Simulation summary

Task: estimate the GGA-PBE result for KO (space group P6̄2m).
Answer: heat of formation -1.02 eV per atom
As measured, K2O2 (Cmce) has a formation enthalpy of -494.1 kJ/mol (298.15 K).